Compound, Symmetry, Theory, Result
CsAgCrF₆, Imma, PBE+U, magnetic moment per atom 0.0 Bohr magnetons per atom
graphite (C), P63/mmc, DFT-LDA, total energy with respect to the R3̄m structure (form 1) 2.40 meV/atom